rutile germanium dioxide, W replacing Ge (W_Ge), ground-state configuration in each charge state by HSE (remark: not checked against measurements) -> relaxation volume in charge state +1 with the Fermi level at the valence band maximum 5.7 Å3, ΔV_rel (q = +1, E_F = E_C) 14.2 Å3